DFT results

| compound | case | method | shortest O–Mo bond length between adsorbate and surface [Å] | C-H bond length of the adsorbed species [Å] | C-O bond length of the adsorbed species [Å] | O-H bond length of the adsorbed species [Å] |
|---|---|---|---|---|---|---|
| CH3OH adsorbed on Mo(110) precovered with 1.1 PhMe per nm² | surface cell area 1.75 nm² | rev-vdW-DF2 | 2.30 | 1.10 | 1.45 | 0.99 |